Calculated properties

| formula | space group | case | functional | lowest zone-center optical phonon frequency (negative if imaginary) [cm-1] | one-third of the trace of the high-frequency dielectric tensor | orientationally averaged refractive index in the long-wavelength limit |
|---|---|---|---|---|---|---|
| CaHOF | R3m | +1.6% biaxial strain in the (0001) plane | r2SCAN+D4 | 236.5 | 2.170 | 1.473 |